- hexagonal Ag5 Cu1 Sr6 Zn6 (P-62m, hexagonal): r2SCAN N(E) within ~0.4 eV of EF 0.608 states/eV per atom, energy relative to the composition-weighted average of SrAgZn and SrCuZn in their P-62m forms -6.714 meV/atom
- trigonal Fe2 O9 Sn1 Sr3 (P-3, trigonal): vdW-DF-cx N(E) within ~0.4 eV of EF 0.239 states/eV per atom, spin polarisation near the Fermi level -20.25 %, largest on-site spin moment 2.998 Bohr magnetons
- cubic Co1 Fe1 Ga1 Rh1 (F-43m, cubic), tin-on-gallium substitution, site fraction 1/8: r2SCAN (remark: doubtful: the average over energy may be far from the value at the Fermi level itself, and can even change the other way) N(E) within ~0.4 eV of EF 0.252 states/eV per atom, spin polarisation near the Fermi level 40.72 %
- tetragonal Cr1 Si1 (P4/nmm, tetragonal), neutral silicon vacancy defect, 32-site supercell: r2SCAN N(E) within ~0.4 eV of EF 0.453 states/eV per atom